| Crystal | Symmetry | Case | Method | Result |
|---|---|---|---|---|
| P$_{2}$Sc$_{3}$ | P4/m, tetragonal | - | DFT-LDA | density of states within about 0.4 eV of the Fermi energy 0.864 states/eV per atom |
| Mo$_{3}$SeTe$_{7}$W | Pm, monoclinic | - | optB88-vdW | density of states within about 0.4 eV of the Fermi energy 0.310 states/eV per atom |
| Li$_{2}$Ni$_{3}$O$_{8}$Sb | R-3m, rhombohedral | (0001) in-plane biaxial strain of +4.5%, no out-of-plane cell relaxation | DFT (PBE) | density of states within about 0.4 eV of the Fermi energy 0.395 states/eV per atom; spin polarisation in the vicinity of the Fermi level 93.25 %; highest spin magnetic moment among all atomic sites 0.775 μB |
| GeNbO$_{8}$SiTi | I-4m2, tetragonal | - | r2SCAN meta-GGA | density of states within about 0.4 eV of the Fermi energy 0.178 states/eV per atom; spin polarisation in the vicinity of the Fermi level 83.26 %; highest spin magnetic moment among all atomic sites 0.758 μB |
| MoRu3 | P3m1 | +3% uniaxial strain along [0001], other dimensions held | DFT (PBE) | density of states within about 0.4 eV of the Fermi energy 0.981 states/eV per atom; energy difference ΔE with respect to the unstrained lattice 20.64 meV/atom; uniaxial stress σ (positive in tension) 15.15 GPa |
| ordered Hf$_{0.5}$Ti$_{0.5}$N | C2/m, monoclinic | C2/m configuration | TPSS | density of states within about 0.4 eV of the Fermi energy 0.387 states/eV per atom |
| TiNiSi4 | P2/c | - | DFT-LDA | density of states within about 0.4 eV of the Fermi energy 0.350 states/eV per atom |
| ordered Zr$_{0.25}$Ti$_{0.75}$Si | Cmc2$_{1}$, orthorhombic | -3% (100) biaxial strain | DFT (PBE) | density of states within about 0.4 eV of the Fermi energy 0.372 states/eV per atom; energy difference ΔE with respect to the unstrained lattice 25.45 meV/atom; mean in-plane stress σ$_{∥}$ (positive = tensile) -9.147 GPa |